First-principles data

The reaction Ru(cymene)(chd·H)* + H2 → RuH(cymene)(chd·H)* + H* (with that H on an atom that held the fragment) on β-Si3N4(0001) with 6.0 OH and 6.0 NH per nm², carrying the product of O-H* + Ru(cymene)(chd) → O-Ru(cymene)(chd·H)* (1.50 nm² cell, gas at 10 Pa) was studied in transition-state theory on HSE06-D3(BJ)//r2SCAN+rVV10 (remark: not checked against measurements; a by-product's leaving isn't counted; a lower path may exist; a product has no bond to the surface, and might desorb; other bonds change too; the product can fall back, so it assumes a further step that takes 1 s; the slab has a lower form; with estimated vibrations), where its base-10 logarithm of the per-site net rate in s⁻¹ at 150 °C, assuming no competing reactions equals -8.2, its base-10 logarithm of the per-site net rate in s⁻¹ at 250 °C, assuming no competing reactions equals -5.7, its base-10 logarithm of the per-site net rate in s⁻¹ at 350 °C, assuming no competing reactions equals -4.7 and its base-10 logarithm of the per-site net rate in s⁻¹ at 450 °C, assuming no competing reactions equals -5.2.
Within transition-state theory on r2SCAN+rVV10, the reaction Si-H* + MoO2Cl2 → Si-(MoO2Cl2·H)* on H-terminated Si(100)-(2×1), one H per surface dimer atom (1.18 nm² cell, gas at 10 Pa) (remark: this method missed its lab check on sticking probabilities; a lower, reacted state exists; with estimated vibrations) is found to have an activation energy for reaction out of the adsorbed state from the Arrhenius equation at 250 °C of 0.68 eV, a log10 of the forward prefactor in s⁻¹ at 250 °C, with the adsorbed state as the initial state of 12.0, a lg(k/s⁻¹) for the reaction starting from the adsorbed state, 250 °C of 5.5, a log10 of the backward rate constant (s⁻¹) at 250 °C of 4.4 and a log10 of the forward turnover frequency in s⁻¹ at 250 °C, neglecting the reverse reaction of -3.7.
Within HSE06-D3(BJ)//r2SCAN+rVV10, the reaction [CH3S]* + HfCl4 → Cl* + [CH3S]HfCl3 at a full inhibitor layer of methanethiol (bound by MeSH + OH* → CH3S* + H2O; 3.3 per nm²), less one molecule per cell, on a-HfO2 with a surface OH coverage of 6.7 per nm² (1.19 nm² cell) (remark: not checked against measurements; from a constrained structure, not a true saddle; one patch of a glass that a learned potential made; the true top may be higher) is found to have a ΔE‡ relative to the separated reactants of -1.13 eV.
Within rev-vdW-DF2//r2SCAN+rVV10, the reaction [C5HF6O2]* + Mo(CO)6 → [C5HF6O2]Mo(CO)5* + CO at a full inhibitor layer of hexafluoroacetylacetone (enol) (bound by Hhfac → C5HO2F6* + ½ H2; 2.8 per nm²), less one molecule per cell, on bare TiN(100) (1.78 nm² cell) (remark: not checked against measurements; from a constrained structure, not a true saddle; its electronic state is in doubt) is found to have a ΔE‡ relative to the separated reactants of 2.84 eV and a transition-state energy relative to the adsorbed state of 2.95 eV.